Simulation summary

We ran GGA-PBEsol on ordered RuGe0.25Si0.75 in R3, #146 and found that its E_f is -0.60 eV/atom. When NbMoN2 in P-3m1, #164 is calculated with PET-OMAD-S (machine-learned potential), the E_f is -0.89 eV/atom. When Au2PbPSb in Amm2, #38 is calculated with GGA-PBE (remark: doubtful: it includes the strain energy of another functional's geometry), the E_f is 0.06 eV/atom. When Ti3Si3N8 in P-6, #174 is calculated with WC (remark: doubtful: it includes the strain energy of another functional's geometry), the E_f is -1.24 eV/atom.